Simulation summary

Compound	Space group	Method	Remark	E_form [eV/atom]	observed
Hf2N4TaZr	P2/m	DFT-HSE06	doubtful: it includes the strain energy of another functional's geometry	-1.58	-
Ge2PdRhY	I-4m2	DFT-PBEsol	-	-0.86	-
F6NaRh	R-3	DFT-PBEsol	-	-1.82	-
Ba3LaO9Y3	R3	DFT-PBEsol	-	-3.22	-
CsHSe	Pm	PET-OMat-S (machine-learned potential)	doubtful: it includes the strain energy of another functional's geometry	-0.70	CsHSe (Pm-3m): formation enthalpy = -0.53 eV/atom (298 K)
CaGaN	P4/mmm	DFT-PBEsol	-	-0.54	-
CaCd3	Pm-3m	PBEsol+D3(BJ)	-	-0.24	CaCd3 (phase not stated): formation enthalpy = -30 kcal/mol (298 K)
LuNi4Ge	F-43m	r2SCAN+rVV10	-	-0.33	-
Pb3S2I2	C2/m	RPA@r2SCAN	-	-0.76	-
CdMgS3TeZn2	Cm	optPBE-vdW	-	-0.89	-
Al4Fe5Si	P4/mmm	DFT-PBEsol	-	-0.43	-
Au2P2SSe3	P1	vdW-DF-cx	-	0.00	-
Ga4NP2Bi	Pmm2	PET-OMat-S (machine-learned potential)	-	-0.09	-
AuSb	I4/mmm	DFT-HSE06	doubtful: it includes the strain energy of another functional's geometry	0.03	-
La2Rh2Ag	P2/m	DFT-HSE06	-	-0.70	-
LiTe2Y	P-3m1	AM05	-	-1.31	-
Ag2AuF6Ga	C2/m	DFT-HSE06	-	-1.69	-
Ba3O9Sc4	R-3	optB86b-vdW	doubtful: it includes the strain energy of another functional's geometry	-3.51	-
Hf2PtS6	P-3m1	DFT (LDA)	doubtful: it includes the strain energy of another functional's geometry	-1.32	-
MoSn2	I4/mcm	PET-OMAD-S (machine-learned potential)	-	-0.05	-
Cs2KLaI6	Fm-3m	PET-MAD-S 1.6+D3(BJ) (machine-learned potential)	-	-1.97	-
InGa4AlNP5	Cm	SCAN+rVV10	doubtful: it includes the strain energy of another functional's geometry	-0.43	-
AuH5Rb2	I4mm	PBEsol+D3	-	-0.25	-
ordered Sn1.25Si0.75Pb	P3m1	DFT-PBEsol	-	0.29	-